{"formula": "Co", "sg": "Fm-3m, #225", "case": "(7 -1 1) surface plane, unreconstructed, vicinal to (100)", "xc": "DFT-PBEsol", "remark": "not checked against measurements", "surface energy per unit area [J m-2]": 3.04}
{"formula": "titanium nitride (TiN)", "sg": "Fm-3m, #225", "case": "(111) surface, terminated by titanium atoms,, unreconstructed", "xc": "LDA on rescaled PBEsol geometries", "remark": "not checked against measurements", "surface energy per unit area (chemical potentials midway between the pure elements' limits) [J m-2]": 4.24}
{"formula": "t-Hf₀.₅Zr₀.₅O₂ (001) slab in vacuum (P42/nmc, 6 cation layers)", "case": "indexed on a 3.6 × 3.6 × 5.2 Å cell, Hf and Zr in alternate planes, with 4 H2O taken up on each face per 26 Å² cell", "xc": "r²SCAN on r²SCAN+rVV10 geometries", "remark": "the same calculation in r2SCAN+rVV10 missed its lab check; it may have no barrier to the lower form; only metastable", "surface energy per unit area (mean of both faces, relative to the crystal and free H2O at 0 K) [J m-2]": -0.78}
{"formula": "free-standing fluorite (Fm-3m) CeO₂(110) slab with 8 cation layers", "case": "at +2% biaxial strain, bare", "xc": "LDA on r²SCAN+rVV10 geometries", "remark": "not checked against measurements", "surface energy per unit area (mean of both faces, relative to the equally strained crystal) [J m-2]": 1.34, "energy relative to the bulk cubic (fluorite, Fm-3m) phase without strain [meV per cation]": 513.4, "energy of the equally strained crystal that it was cut from relative to the bulk cubic (fluorite, Fm-3m) phase without strain [meV per cation]": 61.6, "absolute difference in E_vac between the top and bottom surfaces [eV]": 0.00}